Simulation summary

WMo2S2Se4 (space group Cm) by PBEsol+DMFT -> largest lasting magnetic moment of any d shell in the paramagnetic regime 0.000 μB, largest instantaneous d-shell magnetic moment 1.750 μB
MoBr₆ (space group R3̄), under 8 GPa pressure by PBEsol+DMFT -> largest lasting magnetic moment of any d shell in the paramagnetic regime 0.095 μB, largest instantaneous d-shell magnetic moment 1.779 μB, quasiparticle mass enhancement factor m*/m_b 1.083